Calculated properties

LCBOP (force field) run on 3R graphite (carbon), initial space group R-3m, form 1 (remark: doubtful: it includes the strain energy of another functional's geometry) finished: energy relative to the diamond structure = -23.82 meV/atom
PBE run on R8 silicon (R-3, rhombohedral) finished: energy relative to the diamond structure = 159.4 meV/atom
SevenNet-0 (machine-learned potential) run on Sn (Ia-3) finished: energy relative to the diamond structure = 50.65 meV/atom